| compound | case | method | remark | result |
|---|---|---|---|---|
| a-In-Zn-O (cation ratio In:Zn = 5:1) | O atom (bonded to 4 In; 3.35 Å from the defect) at an O vacancy (charge 0; the missing O was bonded to 3 In; nearest metals In at 1.8 Å, In at 1.9 Å, In at 2.4 Å, Zn at 3.0 Å and In at 3.8 Å) | DFT-r2SCAN | such values missed their lab check; a learned potential made the glass; the sign means little, as η is near 1 | ¹⁷O quadrupole coupling C_Q (eQV_zz/h) -2.68 MHz; quadrupolar asymmetry parameter ηQ 0.93 |
| a-In-Ga-O (cation ratio In:Ga = 1:2) | O atom (bonded to 1 In and 2 Ga; 2.82 Å from the defect) at an O vacancy holding one H (charge +1; as H on metal; the missing O was bonded to 2 In and 1 Ga; nearest metals Ga at 1.7 Å, In at 2.1 Å, In at 2.3 Å, Ga at 3.4 Å and Ga at 3.5 Å) | HSE06 on r2SCAN geometries | such values missed their lab check; a learned potential made the glass | ¹⁷O quadrupole coupling C_Q (eQV_zz/h) 5.45 MHz |
| a-Ga-Zn-O (cation ratio Ga:Zn = 1:1) | O atom (bonded to 4 Zn at 1.93 to 2.15 Å), non-defective cell, melt-quench realization 6 | DFT-r2SCAN | such values missed their lab check; a learned potential made the glass | ¹⁷O quadrupole coupling C_Q (eQV_zz/h) -3.38 MHz; quadrupolar asymmetry parameter ηQ 0.65 |
| amorphous indium gallium zinc oxide with an atomic ratio of In:Ga:Zn = 1:4:1 | O atom (neighbours Ga at 1.87 Å (which has 4 O), In at 2.11 Å (5 O), In at 2.22 Å (5 O); 2.62 Å from the defect) at an O vacancy holding one H (charge +1; as H on metal; the missing O was bonded to 1 In and 2 Ga; nearest metals Ga at 1.8 Å, Ga at 1.9 Å, In at 2.4 Å, Ga at 3.2 Å and Ga at 3.5 Å) | DFT-r2SCAN | such values missed their lab check; a learned potential made the glass; the sign means little, as η is near 1 | ¹⁷O quadrupole coupling C_Q (eQV_zz/h) 5.52 MHz; quadrupolar asymmetry parameter ηQ 0.92 |
| amorphous In-Ga-Zn oxide (In:Ga:Zn = 1:1:2) | O atom (bonded to 1 In, 1 Ga and 1 Zn at 1.80 to 2.12 Å), defect-free, quenched sample 7 | DFT-r2SCAN | such values missed their lab check; a learned potential made the glass | ¹⁷O quadrupole coupling C_Q (eQV_zz/h) 5.18 MHz; quadrupolar asymmetry parameter ηQ 0.43 |
| amorphous indium gallium zinc oxide with an atomic ratio of In:Ga:Zn = 3:2:1 | O atom (bonded to 3 In and 1 Ga; 2.49 Å from the defect) at an O vacancy (charge 0; the missing O was bonded to 2 In, 1 Ga and 1 Zn; nearest metals In at 1.7 Å, Ga at 1.8 Å, Zn at 2.2 Å, In at 2.4 Å and In at 3.4 Å) | DFT-r2SCAN | such values missed their lab check; a learned potential made the glass | ¹⁷O quadrupole coupling C_Q (eQV_zz/h) 2.91 MHz; quadrupolar asymmetry parameter ηQ 0.79 |
| a-In-Zn-O (cation ratio In:Zn = 2:1) | O atom (bonded to 4 In; 3.56 Å from the defect) at an O vacancy holding two H (charge 0; as two H on metals; the missing O was bonded to 4 In; nearest metals In at 2.1 Å, In at 2.3 Å, In at 2.4 Å, In at 2.8 Å and Zn at 3.7 Å) | LAK on r2SCAN geometries | such values missed their lab check; a learned potential made the glass | ¹⁷O quadrupole coupling C_Q (eQV_zz/h) 2.51 MHz |
| amorphous In-Ga oxide (In:Ga = 3:1) | O atom (bonded to 4 In at 2.08 to 2.31 Å), defect-free, quenched sample 5 | HSE06 on r2SCAN geometries | such values missed their lab check; a learned potential made the glass | ¹⁷O quadrupole coupling C_Q (eQV_zz/h) -1.59 MHz |
| a-Ga-Zn-O (cation ratio Ga:Zn = 2:1) | O atom (bonded to 2 Ga and 1 Zn at 1.80 to 1.98 Å), non-defective cell, melt-quench realization 6 | DFT-r2SCAN | such values missed their lab check; a learned potential made the glass | ¹⁷O quadrupole coupling C_Q (eQV_zz/h) 5.23 MHz; quadrupolar asymmetry parameter ηQ 0.82 |
| amorphous indium gallium zinc oxide with an atomic ratio of In:Ga:Zn = 2:3:1 | O atom (bonded to 2 In and 1 Ga at 1.83 to 2.33 Å), non-defective cell, melt-quench realization 4 | DFT-r2SCAN | such values missed their lab check; a learned potential made the glass | ¹⁷O quadrupole coupling C_Q (eQV_zz/h) 4.46 MHz; quadrupolar asymmetry parameter ηQ 0.69 |
| amorphous indium gallium zinc oxide with an atomic ratio of In:Ga:Zn = 4:2:3 | O atom (bonded to 3 In; to 3 In and 1 Zn without the defect; 2.91 Å from the defect) at interstitial H (charge -1; as a hydroxyl; nearest metals Zn at 2.4 Å, In at 2.7 Å, In at 2.8 Å, In at 2.8 Å and Ga at 3.4 Å) | DFT-r2SCAN | such values missed their lab check; a learned potential made the glass; it may ionize in a larger cell; metals trap two of the electrons, and in HSE06 such forms are almost never as stable as charge +1; includes a lasting rearrangement of the glass | ¹⁷O quadrupole coupling C_Q (eQV_zz/h) 3.89 MHz; quadrupolar asymmetry parameter ηQ 0.88 |
| amorphous In-Ga oxide (In:Ga = 1:5) | O atom (bonded to 1 In and 2 Ga; 2.90 Å from the defect) at an O vacancy (charge 0; the missing O was bonded to 1 In and 2 Ga; nearest metals Ga at 1.5 Å, In at 1.8 Å, Ga at 2.3 Å, Ga at 3.2 Å and Ga at 3.4 Å) | LAK on r2SCAN geometries | such values missed their lab check; a learned potential made the glass | ¹⁷O quadrupole coupling C_Q (eQV_zz/h) 4.73 MHz |